Compound  Space group  System  Method  Remark  Hall carrier density at 295 K from the absolute value of the average Hall coefficient [×10²² cm⁻³]  Hall mobility per nanometre of carrier mean free path (T = 295 K) [cm2/V·s]
tetragonal SrPd2Sb2 (strontium palladium antimonide)  P4/nmm  geometry optimized at the r²SCAN level  PBEsol + Boltzmann transport with a constant mean free path  the same calculation in r2SCAN missed its lab check; so anisotropic that a polycrystal's value can lie far from the mean  4.08  0.820